DFT results

formula, symmetry, case, functional, remark, result
paralstonite barium calcium carbonate, -, "Ba(Ca) defect, under the most favorable growth conditions for the defect", r2SCAN with HSE06 band edges, further charges may be stable, formation energy with Fermi level at valence band top (charge 0) 0.43 eV
Nb2Ba4TeO12, No. 160, "La(Ba) defect, 3a (0, 0, 0), allowed μi giving the lowest defect ΔHf", r2SCAN with HSE06 band edges, further charges may be stable, formation energy with Fermi level at valence band top (charge +1) -2.10 eV
BaZnO2 (barium zincate), No. 152, "Al(Zn) defect, under the most favorable growth conditions for the defect", r2SCAN with HSE06 band edges, further charges may be stable, formation energy with Fermi level at valence band top (charge -1) 5.61 eV
ZnAl2O4 spinel, Fd-3m, "Mn on Zn's site, in the growth that favours it most", r2SCAN with HSE06 band edges, -, formation energy with Fermi level at valence band top (charge 0) 0.03 eV
ZrHf3O8, No. 121, "Co(Hf) defect, 4d site at (0, 0.5, 0.25), at the chemical potential limit giving the lowest defect formation energy", r2SCAN with HSE06 band edges, further charges may be stable, formation energy with Fermi level at valence band top (charge +3) -2.03 eV; formation energy with Fermi level at valence band top (charge +2) -0.76 eV; formation energy with Fermi level at valence band top (charge +1) 0.82 eV; formation energy with Fermi level at valence band top (charge 0) 2.22 eV; formation energy with Fermi level at valence band top (charge -1) 3.82 eV; formation energy with Fermi level at valence band top (charge -2) 6.29 eV
B2AsP, No. 115, "B(i) defect, under the most favorable growth conditions for the defect", r2SCAN with HSE06 band edges, further charges may be stable, formation energy with Fermi level at valence band top (charge +1) 4.48 eV; formation energy with Fermi level at valence band top (charge 0) 5.18 eV; formation energy with Fermi level at valence band top (charge -1) 6.43 eV; formation energy with Fermi level at valence band top (charge -2) 8.99 eV
antiperovskite BiMg3N, -, "O(Bi) defect, under the most favorable growth conditions for the defect", r2SCAN with HSE06 band edges, -, formation energy with Fermi level at valence band top (charge +1) 1.96 eV
epsilon-Bi2O3, Pccn, "Sn on Bi's site, in the growth that favours it most", r2SCAN with HSE06 band edges, -, formation energy with Fermi level at valence band top (charge +1) -0.24 eV
WSrBa2O6, No. 12, "La(Ba) defect, under the most favorable growth conditions for the defect", r2SCAN with HSE06 band edges, further charges may be stable, formation energy with Fermi level at valence band top (charge +1) -2.81 eV; formation energy with Fermi level at valence band top (charge 0) 0.89 eV
ilmenite-type SnTiO3, -, "Sn(i) defect, under the most favorable growth conditions for the defect", r2SCAN+rVV10 with HSE06 band edges, further charges may be stable, formation energy with Fermi level at valence band top (charge +2) -0.25 eV
1T-hafnium disulphide, -, "W(Hf) defect, under the most favorable growth conditions for the defect", r2SCAN+rVV10 with HSE06 band edges, -, formation energy with Fermi level at valence band top (charge +1) 1.03 eV
cubic gallium antimonide, -, "Mn(Ga) defect, under the most favorable growth conditions for the defect", r2SCAN+rVV10 with HSE06 band edges, -, formation energy with Fermi level at valence band top (charge 0) 0.96 eV; formation energy with Fermi level at valence band top (charge -1) 1.07 eV
CaTiSiO5, C2/c, "Nb on Ti's site, in the growth that favours it most", r2SCAN with HSE06 band edges, further charges may be stable, formation energy with Fermi level at valence band top (charge +1) -3.90 eV; formation energy with Fermi level at valence band top (charge 0) 0.07 eV
BiLuO3, No. 62, "Sn(Bi) defect, under the most favorable growth conditions for the defect", r2SCAN with HSE06 band edges, -, formation energy with Fermi level at valence band top (charge +1) -0.44 eV
tetragonal lanthanum vanadate, No. 141, "Si(V) defect, under the most favorable growth conditions for the defect", r2SCAN with HSE06 band edges, further charges may be stable, formation energy with Fermi level at valence band top (charge 0) 1.58 eV; formation energy with Fermi level at valence band top (charge -1) 3.17 eV
Al4TiO8, C2/m, "Al on Ti's site, in the growth that favours it most", r2SCAN with HSE06 band edges, further charges may be stable, formation energy with Fermi level at valence band top (charge 0) 1.08 eV
Ga6Sr5O14, No. 14, "Ga(Sr) defect, site 4e, (x, y, z) = (0.16, 0.09, 0.47), μ limit with the lowest defect E_form", r2SCAN with HSE06 band edges, -, formation energy with Fermi level at valence band top (charge +1) -1.35 eV
HP2-SiS2, P21/c, "Mn on Si's site, site 4e at 0.2 0.13 0.66, in the growth that favours it most", r2SCAN with HSE06 band edges, further charges may be stable, formation energy with Fermi level at valence band top (charge +1) 0.75 eV; formation energy with Fermi level at valence band top (charge 0) 1.37 eV
Au2BaO4, No. 88, "Y(Ba) defect, host decomposition products as atomic reservoirs", r2SCAN with HSE06 band edges, further charges may be stable, formation energy with Fermi level at valence band top (charge +1) 0.06 eV
post-titanite CaGe2O5, -, "Ge(i) defect, under the most favorable growth conditions for the defect", r2SCAN with HSE06 band edges, further charges may be stable, formation energy with Fermi level at valence band top (charge +2) -1.61 eV
In2TiO5 (indium titanate), No. 62, "Nb(Ti) defect, under the most favorable growth conditions for the defect", r2SCAN with HSE06 band edges, further charges may be stable, formation energy with Fermi level at valence band top (charge +1) -3.10 eV; formation energy with Fermi level at valence band top (charge 0) 0.58 eV
zircon-type yttrium arsenate, No. 141, "Gd(Y) defect, under the most favorable growth conditions for the defect", r2SCAN with HSE06 band edges, further charges may be stable, formation energy with Fermi level at valence band top (charge 0) 0.06 eV
Mg2Ge3O8, No. 12, "Va(Mg) defect, under the most favorable growth conditions for the defect", r2SCAN with HSE06 band edges, -, formation energy with Fermi level at valence band top (charge +4) 2.28 eV; formation energy with Fermi level at valence band top (charge +2) 2.67 eV
orthorhombic barium titanium oxide, -, "O(i) defect, under the most favorable growth conditions for the defect", r2SCAN with HSE06 band edges, "By its imaginary polar vibration the perfect crystal would distort at 0 K, and these numbers are for the undistorted form", formation energy with Fermi level at valence band top (charge +1) 1.99 eV; formation energy with Fermi level at valence band top (charge 0) 2.83 eV; formation energy with Fermi level at valence band top (charge -1) 6.23 eV; formation energy with Fermi level at valence band top (charge -2) 8.16 eV
Zr3HfO8, No. 1, "O(i) defect, under the most favorable growth conditions for the defect", r2SCAN with HSE06 band edges, -, formation energy with Fermi level at valence band top (charge +2) 0.92 eV
Ca2SrSe3, No. 164, "Sr(i) defect, under the most favorable growth conditions for the defect", r2SCAN+rVV10 with HSE06 band edges, further charges may be stable, formation energy with Fermi level at valence band top (charge +2) -1.10 eV; formation energy with Fermi level at valence band top (charge +1) 1.68 eV; formation energy with Fermi level at valence band top (charge 0) 4.60 eV
NbAlBaO5, No. 15, "W(Nb) defect, under the most favorable growth conditions for the defect", r2SCAN with HSE06 band edges, -, formation energy with Fermi level at valence band top (charge +1) -2.94 eV; formation energy with Fermi level at valence band top (charge 0) 0.81 eV; formation energy with Fermi level at valence band top (charge -1) 4.91 eV
Tm2Ti2O7, Fd-3m, "Ti vacancy, in the growth that favours it most", r2SCAN with HSE06 band edges, -, formation energy with Fermi level at valence band top (charge +3) 1.17 eV
Tm3B5O12, Pmna, "Ge on B's site, site 4h at 0 0.46 0.85, in the growth that favours it most", r2SCAN with HSE06 band edges, further charges may be stable, formation energy with Fermi level at valence band top (charge +1) -2.51 eV
γ-GaSe, R3m, "Se vacancy, site 3a at 0 0 0.48, in the growth that favours it most", r2SCAN+rVV10 with HSE06 band edges, further charges may be stable, formation energy with Fermi level at valence band top (charge 0) 1.73 eV; formation energy with Fermi level at valence band top (charge -1) 2.79 eV; formation energy with Fermi level at valence band top (charge -2) 4.14 eV; formation energy with Fermi level at valence band top (charge -4) 8.71 eV
Sn3TiO8, No. 71, "Sb(Sn) defect, 2b site (0, 0.5, 0.5), under growth conditions most favorable to the defect", r2SCAN with HSE06 band edges, -, formation energy with Fermi level at valence band top (charge 0) 0.24 eV
tetragonal neodymium oxychloride (NdOCl), "P4/nmm, #129", "substitutional Fe on the Nd site, growth conditions most conducive to defect formation", r2SCAN with HSE06 band edges, -, formation energy with Fermi level at valence band top (charge +1) -1.38 eV; formation energy with Fermi level at valence band top (charge 0) 0.74 eV